Computed values

formula; space group; case; method; remark; result
BaMgAg2As2O8; P-3; on the lattice of BaMgAg2V2O8; TM; -; theoretical min. direct gap 2.289 eV
Mo8V; I4/mmm, no. 139; -; LDA; without LO-TO splitting; maximum zone-center phonon frequency (no LO-TO splitting) 285 1/cm
Bi2MgSn2; Cmc2_1, no. 36; -; WC; doubtful: it includes the strain energy of another functional's geometry; E_f -0.1 eV atom⁻¹
Cd2Zn2SeTe3; Fmm2; -; PET-OMAD-S (machine-learned potential); -; min. optical phonon freq. at Γ (imag. as negative) 44.09 1/cm